Computed values

NaCa₂Ge₃O₉H [#2], (100)-oriented surface by r²SCAN => ionization potential 7.51 eV
RbTl₃I₆O₁₈ [#2], (001)-oriented surface by r²SCAN => ionization potential 6.44 eV
Mg₂Ge₃O₈ [#212], (100)-oriented surface by r²SCAN => ionization potential 6.78 eV
Bi₂SiS₄ [#166], (0001)-oriented surface by r2SCAN+rVV10 => ionization potential 5.86 eV
Mg3CdTe4 [P-4m2], (114) surface by r2SCAN+rVV10 => ionization potential 5.93 eV
ZrCaN₂ [#166], (101̄4)-oriented surface by r2SCAN+rVV10 => ionization potential 3.50 eV
alpha-ZnP2O6 [C2/c], (110) surface by r²SCAN => ionization potential 8.19 eV
MgBa₂Ge₂O₇ [#113], (101)-oriented surface by r²SCAN => ionization potential 5.42 eV